{"compound": "a-HfO2 (6.7 OH/nm²)", "system": "reaction [C8H17S]* + Hf(NMe2)4 → NMe2* + [C8H17S]Hf(NMe2)3 (Hf(NMe2)4 = tetrakis(dimethylamido)hafnium) at a full inhibitor layer of 1-octanethiol (bound by OctSH + OH* → C8H17S* + H2O; 4.2 per nm²), 1.19 nm² supercell", "method": "HSE06-D3(BJ)//r2SCAN+rVV10", "remark": "not checked against measurements; one patch of a glass that a learned potential made", "reaction energy (from the separated reactants to the adsorbed products) [eV]": 2.09}
{"compound": "TiN(111) terminated by a full O overlayer where the next N plane would sit, with one H per three O", "system": "reaction O-H* + Ru(C6H6)(chd) → O-Ru(C6H6)(chd·H)* (Ru(C6H6)(chd) = (benzene)(1,3-cyclohexadiene)ruthenium), 0.93 nm² supercell", "method": "RPBE//r2SCAN+rVV10", "remark": "not checked against measurements", "reaction energy (from the separated reactants to the adsorbed products, with the surface annealed) [eV]": 1.40}
{"compound": "clean W(110) surface", "system": "reaction C6H5S* + H2 → PhSH + H* at a full inhibitor layer of benzenethiol (bound by PhSH → C6H5S* + ½ H2; 2.0 per nm²), 1.48 nm² supercell", "method": "r2SCAN+rVV10", "remark": "this method missed its lab check on layers' densities and losses", "reaction energy (from the separated reactants to the adsorbed products) [eV]": 1.11, "reaction energy (from the separated reactants to the separated products) [eV]": 3.94, "desorption energy of the gaseous product [eV]": 2.82}
{"compound": "α-cristobalite SiO2(101) with 4.9 NH2 per nm²", "system": "reaction N-H* + Hf(NEtMe)4 → N-Hf(NEtMe)3* + HNEtMe (Hf(NEtMe)4 = tetrakis(ethylmethylamido)hafnium), 1.63 nm² cell", "method": "ωB97M-V//r2SCAN+rVV10", "remark": "not checked against measurements; the slab has a lower form; the surface is metastable, as it has a lower form", "reaction energy (from the separated reactants to the adsorbed products) [eV]": -1.39, "reaction energy (from the separated reactants to the separated products) [eV]": -0.78, "desorption energy of the gaseous product [eV]": 0.61}